| crystal | space group | method | calculated least direct gap [eV] |
|---|---|---|---|
| Rb3Ag2HAs4O14 | P-1 | r2SCAN | 0.92 |
| C<sub>13</sub>H<sub>14</sub>Cl<sub>2</sub>SiZr | P-1 | r2SCAN+rVV10 | 2.95 |
| K2NiF4-type potassium tetrafluoromanganate(II) | - | HSE06 | 4.96 |
| RbV5S8 | Cm | HSE06 | 1.47 |